{"compound": "K2YF5", "space_group": "Pnma, orthorhombic", "system": "valence-band holes", "method": "HSE06 with spin–orbit coupling", "remark": "The holes are so heavy that they may hop rather than move in bands, which the calculation assumes", "300 K Seebeck coefficient when doped to 1e+18 carriers per cubic centimeter [μV/K]": 786, "300 K Seebeck coefficient when doped to 1e+19 carriers per cubic centimeter [μV/K]": 588, "300 K Seebeck coefficient when doped to 1e+20 carriers per cubic centimeter [μV/K]": 389, "300 K Seebeck coefficient when doped to 1e+21 carriers per cubic centimeter [μV/K]": 188}